Crystal & Symmetry & Case & Theory & Remark & Result \\
\hline
Pt$_6$Mn$_5$Al & No. 12 & - & DFT-PBEsol & not the ground state & density 14.17 g/cm³; mean distance to the nearest neighbour 2.626 Å; lattice constant a 9.103 Å; lattice constant b 5.571 Å; lattice constant c 8.068 Å; β of the conventional cell 122.5 ° \\
La$_2$GeBr$_2$ & No. 166 & - & optB88-vdW & - & volume 33.9 Å³/atom \\
TiSnPtSe$_6$ & No. 156 & under uniaxial strain of +1% in the [1$\bar{1}$00] direction & rev-vdW-DF2 & - & volume 23.1 Å³/atom \\
Fe6GaGe & P4/mmm & +3% biaxial strain in the (001) plane & DFT-PBEsol & - & density of states within about 0.2 eV of the Fermi level 0.568 states/eV per atom; spin polarisation near the Fermi level -60.06 %; largest spin moment on one atom 2.389 μB; magnetocrystalline anisotropy (positive for an easy axis) -0.005 meV/atom; magnetocrystalline anisotropy per volume (positive for an easy axis) -0.062 MJ/m³; orbital moment of the most magnetic element 0.056 μB \\
Ta$_2$WSnS$_8$ & No. 8 & pressure: 2 GPa & r2SCAN+D3(BJ) & - & density of states within about 0.4 eV of the Fermi level 0.331 states/eV per atom \\
ordered VSe$_{0.25}$Te$_{1.75}$ & No. 156 & - & r2SCAN+rVV10 & - & volume 25.5 Å³/atom \\
Sn$_3$Se$_4$ & No. 12 & pressure: 4.5 GPa & TM & - & density of states within about 0.2 eV of the Fermi level 0.338 states/eV per atom \\
B2Al5As4P3 & R3m & - & hybrid DFT (HSE06) & - & calculated band gap 1.27 eV \\